Calculated properties

crystal  symmetry  system  functional  surface energy [J/m²]
FeCo  Fd-3m  (111) surface  r²SCAN  2.6
Ta9Au2  R-3m  (11-20) surface  r²SCAN  2.3